Computed values

At the r2SCAN+rVV10//rev-vdW-DF2 level, the reaction MoF5* + BH2* → MoF4* + BH2F* on Mo(110) precovered with 23.2 B per nm² (1.12 nm² cell) (remark: the same calculation in rev-vdW-DF2 missed its lab check on clean surfaces' barriers; a ligand has nearly left the adsorbed molecule; an adsorbed state may be short-lived; the barrier may be too low, as DFT didn't follow the whole path; only an estimate, as no saddle converged; further bonds break past the saddle) shows an activation barrier from the separately adsorbed reactants of 0.72 eV.